crystal  case  theory  remark  ΔI_IR gained per cell (equal-height single line) [km/mol]
α-cristobalite SiO2(101) slab bearing 4.9 single silanols (≡Si-OH) per square nanometer of surface  gain peak (mostly the scissor of CH2 bonded to two C; the higher in wavenumber of 2 such) in the infrared difference spectrum (after less before, reacting groups only, field normal to the surface, 20 cm-1 line width) of the step O-H* + Ir(EtCp)(cod) → O-Ir(cod)* + EtCpH (cod = 1,5-cyclooctadiene), simulation cell of 1.6 nm²  r2SCAN+rVV10  not checked against measurements; the product may have lower forms  4.4
amorphous InGaZnO4 with 6.9 OH per nm²  gain peak (mostly the O-H stretch of hydrogen-bonded OH bonded to Ga and In) in the infrared difference spectrum (after less before, reacting groups only, field normal to the surface, 20 cm-1 line width) of the step O-ZrCl3* + H2O → O-ZrCl2(OH)* + HCl (earlier: ZrCl4 binds at O-H and loses Cl as HCl), 1.2 nm² cell  r2SCAN+rVV10  not checked against measurements; one small patch, and a learned potential made the glass; other bonds also changed, which the equation doesn't show; the product may have lower forms  16
bare (110)-oriented Mo  gain peak (mostly the C-O stretch of O bonded to C and two Mo; the lower in wavenumber of 2 such) in the infrared difference spectrum (after less before, reacting groups only, field normal to the surface, 20 cm-1 line width) of the step W(CO)6 → W(CO)5* + CO*, simulation cell of 1.1 nm²  r2SCAN+rVV10  not checked against measurements; the product may have lower forms  1.2
hydroxylated monoclinic HfO2(-111), with 2.3 terminal OH and 2.3 bridging OH per nm²  gain peak (mostly the C-H stretch of CH2 bonded to Al and C) in the infrared difference spectrum (after less before, reacting groups only, field normal to the surface, 20 cm-1 line width) of the step O-H* + AlEt3 → O-AlEt2* + C2H6, 1.3 nm² cell  r2SCAN+rVV10  not checked against measurements; the product may have lower forms  17